Computed values

formula	symmetry	system	method	remark	result
hexagonal La2O3	P-3m1	Hf on La's site next to interstitial O, charge 0, spin 1/2, about Cs symmetry, nucleus: La with 8 O at 2.38 to 2.97 Å, 2.97 Å from the atom with the most spin, mean of 2 alike	PBEsol on HSE06 geometries	this charge is never the stable one; the isotropic part lacks core polarization	A_iso(¹³⁹La) -14.1 MHz; b(¹³⁹La) (A∥ = a_iso + 2b) -0.79 MHz
alpha-quartz SiO2	-	magnesium–magnesium complex (Mg_Si–Mg_Si), charge -1, spin 1/2, about C1 symmetry, nucleus: O with 1 O at 1.32 Å and 1 Si at 1.70 Å, 1.32 Å from the atom with the most spin	HSE06 hybrid DFT	-	¹⁷O A_iso -28.2 MHz; anisotropic ¹⁷O hyperfine coupling constant b (A∥ = a + 2b) -49.8 MHz; ¹⁷O NQCC -13.7 MHz; quadrupolar asymmetry parameter η_Q 0.31; site spin magnetisation (Voronoi-cell integration) 0.261 electrons; s-projected spin magnetization within the atom's PAW sphere 0.005 electrons
surface reaction Ir(cyclo[C(CH2CH2)CHCHCHCH])(chd)(ads) → Ir(chd)(ads) + cyclo[C(CH2CH2)CHCHCHCH](ads) on Ir(100)	-	chd: 1,3-cyclohexadiene	optB88-vdW//rev-vdW-DF2	the same calculation in rev-vdW-DF2 missed its lab check; an adsorbate's ring lies on the surface, and has nearly left its metal	barrier height from the adsorbed reactant to the transition state 0.89 eV
TiB2	P6/mmm	platinum interstitial	optB86b-vdW on r2SCAN geometries	not checked against measurements; may not be converged with the cell's size; it pushes an atom of B off its site	solution energy of Pt relative to bulk Pt 9.58 eV
hydroxylated m-HfO2(-111) slab with 2.3 singly coordinated and 2.3 bridge-bonded OH groups per nm² of surface	-	surface O atom (bonded to H and Hf, and to Si of the adsorbate; 0.3 Å above the adsorbate-free surface's top heavy atom) beside intact adsorbed SiMeCl3, adsorbed at a surface density of 0.76 × 10¹⁴ per cm²	r2SCAN+rVV10	at best metastable, as a reacted form is lower	O–H bond length 0.97 angstrom; O–Hf bond length 2.31 angstrom; interatomic distance of the O-Si bond (substrate to adsorbate) 1.71 angstrom
zinc-blende CdTe	-	tellurium–cadmium divacancy (V_Te–V_Cd), charge 0, atom: Te with 3 Cd at 2.77 to 2.79 Å, 2.5 Å from the defect	r2SCAN meta-GGA	-	net Bader charge on Te in the ground state -0.53 e; Bader charge difference Δq of Te (defective minus pristine crystal) 0.07 e
β-Ga2O3	-	vacancy–carbon complex (V_O–C_O), O sites: CN = 4 to Ga, d_avg = 2.01 Å, and CN = 3 to Ga, d_avg = 1.87 Å, M = 1 μB (q = +3), 0 μB (q = +2)	HISS	one charge is never the lowest (negative U); the pair isn't bound at some charges; such values missed their lab check	relaxation energy in charge state +3, from the equilibrium geometry of charge state +2 1.31 eV; Huang–Rhys factor for lattice relaxation after the charge-state change +2 → +3, evaluated in charge state +3 32; 1D effective phonon energy ħΩ, charge +3, +3/+2 CCD 35 meV; relaxation energy in charge state +2, from the equilibrium geometry of charge state +3 1.41 eV; Huang–Rhys factor for lattice relaxation after the charge-state change +3 → +2, evaluated in charge state +2 32; 1D effective phonon energy ħΩ, charge +2, +3/+2 CCD 40 meV
gaseous GaCl(NMe2)	-	name: chloro(dimethylamido)gallium	B2GP-PLYP-D3(BJ)//ωB97X-D3(BJ)	not checked against measurements; the ion is at best metastable	adiabatic ionization potential 7.18 eV